ferroelectric lithium metaniobate (No. 161), at 12 GPa by r2SCAN -> theoretical smallest direct gap 4.152 eV [lab value: LiNbO3 (R3c) at ambient pressure: smallest direct gap = 4.3 eV (single crystal, 298 K, direct transition)]